First-principles data

Q: What does ωB97X-D3(BJ) give for the transition state of the gas-phase ligand exchange MoO2(acac)2 + Si2H6 → MoH(O)2(acac) + CH3C(O)CHC(CH3)OSiH2SiH3 (singlet path; acac: acetylacetonate)?
A: The interatomic distance R(Si-O) of the incipient bond is 2.01 Å and the Mayer bond order of the incipient Si···O bond is 0.48.

Task: estimate the r2SCAN+rVV10 result for antipolar orthorhombic (Pbca) ZrO2 with Al on 6.25% of the cation sites and compensating vacancies on 1.56% of the O sites (clamped to the polar phase's (111) plane at -1% biaxial strain, in its own lowest orientation, one quasi-random Zr30Al2O63 cell) (remark: not checked against measurements).
Answer: minimum pseudocubic lattice parameter 5.028 Å, intermediate pseudocubic lattice constant 5.067 Å and largest pseudocubic lattice parameter 5.211 Å

Q: What does r2SCAN+rVV10//rev-vdW-DF2 give for the reaction CH3OH* → CH3O* + H* on Mo(111) (remark: not checked against measurements)?
A: The reaction energy for separately adsorbed reactants and products is -1.26 eV.

Task: estimate the harmonic transition-state theory on rev-vdW-DF2 result for SiHCl* → SiH* + Cl* on the Si-terminated tetragonal WSi2(112) surface (remark: this method missed its lab check on barriers).
Answer: 200 °C forward rate constant, log10(k/s⁻¹) 9.9, 300 °C forward rate constant, log10(k/s⁻¹) 10.3 and 400 °C forward rate constant, log10(k/s⁻¹) 10.6